DFT results

At the HISS level, K2Ge2Se5 (space group #14) shows a computed smallest direct gap of 3.367 eV.